Formula & Case & Theory & Remark & Result \\
\hline
electron-attachment-induced fragmentation of vapor-phase GeF(NH2)3 into Ge(NH2)3⁻ and neutral F & - & PBE0-D3(BJ)//ωB97X-D3(BJ) & not checked against measurements & thermochemical onset at 0 K 4.05 eV \\
hydroxylated (-111) face of monoclinic-phase HfO2 bearing 2.3 terminal and 2.3 bridging OH groups per square nanometer & N atom (bonded to H and 2 C) of intact adsorbed imidazole, θ = 0.76 nm⁻² & PBEsol ΔSCF on r2SCAN+rVV10 geometries & not checked against measurements & core-level N 1s binding-energy shift (relative to N bonded to H and 2 C in gaseous imidazole) 0.27 eV \\